Simulation summary

| formula | space group | case | theory | remark | result |
|---|---|---|---|---|---|
| monoclinic HfO$_2$(001) sandwiched between Ti$_3$AlC(001) electrodes | - | O atom (bonded to 3 Hf at 2.01 to 2.22 Å; 2.5 Å from the defect's centre; 4.9 Å into the monoclinic HfO2(001) from the electrode's outer plane) at F on O's site (2.7 Å into the monoclinic HfO2(001) from the electrode's outer plane) in a stack | LAK ΔSCF on r2SCAN geometries | atoms' shifts narrowly missed their lab check; one small model of the interface; atoms move off their sites; the stack's own moments are left out; the shift's zero is unsure by a few tenths of an eV | O 1s binding energy minus its mean over atoms 3 to 5.5 Å from the metal in monoclinic HfO$_2$(001) without the defect -0.40 eV |
| alpha-Al$_2$O$_3$ | R$\bar{3}$c | C–Cu complex (C$_\text{O}$–Cu$_\text{i}$), charge 0, C1 symmetry | RPBE at r2SCAN's lattice | - | interatomic distance d_C–Al from the defect C, averaged over 3 adjacent Al atoms 1.918 Å |
| the gas-phase ligand exchange MoF5 + SiH3N(CH3)2 → Mo(N(CH3)2)F4 + SiH3F | - | - | ωB97X-D3(BJ) (ωB97X-V for some structures) | - | activation entropy at 298 K and 1 bar relative to the separated reactants on the doublet surface -213.3 J/(mol K); change in zero-point energy on going from the free reactants to the doublet transition state 9.8 kJ/mol |
| amorphous In-Ga-Zn oxide (In:Ga:Zn = 4:1:1) | - | In atom (with a share of the trapped electrons; neighbours O at 2.08, 2.13, 2.27 and 2.44 Å; nearest metal In at 2.90 Å; 1.73 Å from the defect) at an O vacancy (charge 0; the missing O was bonded to 3 In; nearest metals In at 1.7 Å, In at 2.1 Å, In at 2.5 Å, In at 3.1 Å and In at 3.1 Å) | r2SCAN | such values missed their lab check, which had only other elements; a learned potential made the glass; it may ionize in a larger cell | nuclear quadrupole interaction constant C_Q(¹¹⁵In) 224 MHz; η (EFG) 0.36 |
| β-Ga$_2$O$_3$ | - | Mg–Mg complex (MgGa–MgGa), charge +1, spin 3/2, on the Ga site with 6 O at a mean 2.00 Å and the Ga site with 6 O at a mean 2.00 Å, about C1 symmetry, nucleus: O with 3 Ga at 1.89 to 2.01 Å, 4.05 Å from the atom with the most spin | HSE06 | - | isotropic hyperfine interaction with the oxygen-17 nucleus -19.6 MHz; uniaxial hyperfine constant b of the oxygen-17 nucleus (A∥ = a + 2b) -16.4 MHz; electric quadrupole interaction constant eQV_zz/h of O-17 -0.76 MHz; quadrupole asymmetry parameter 0.88; ∫(ρ↑ − ρ↓) dV over the atom's Voronoi cell 0.296 electrons; integrated s spin density inside the atomic PAW sphere 0.009 electrons |
| amorphous indium gallium oxide with an atomic In:Ga ratio of 2:1 | - | In atom (bonded to 6 O; 3.92 Å from the defect) at an O vacancy (charge 0; the missing O was bonded to 2 In and 1 Ga; nearest metals Ga at 1.6 Å, In at 1.9 Å, In at 2.6 Å, Ga at 3.1 Å and In at 3.6 Å) | HSE06 on r2SCAN geometries | such values missed their lab check, which had only other elements; a learned potential made the glass | nuclear quadrupole interaction constant C_Q(¹¹⁵In) -214 MHz |
| amorphous Ga-Zn oxide (Ga:Zn = 1:2) | - | Ga atom (bonded to 4 O; 3.88 Å from the defect) at interstitial H (charge +1; as a hydroxyl; nearest metals Zn at 2.3 Å, Zn at 2.4 Å, Ga at 2.5 Å, Zn at 2.8 Å and Zn at 3.0 Å) | HSE06 on r2SCAN geometries | such values missed their lab check; a learned potential made the glass | C_Q(⁷¹Ga) -18.9 MHz |
| bixbyite In$_2$O$_3$ | Ia$\bar{3}$ | substitutional Bi impurity at the In site (BiIn), charge +1, spin 1/2, on the In site with 6 O at a mean 2.19 Å, about C2 symmetry, nucleus: O with 3 In at 2.16 to 2.25 Å and 1 Bi at 2.25 Å, 2.25 Å from the atom with the most spin, mean of 2 alike | r2SCAN on HSE06 geometries | - | electric quadrupole interaction constant eQV_zz/h of O-17 0.62 MHz; ∫(ρ↑ − ρ↓) dV over the atom's Voronoi cell 0.110 electrons |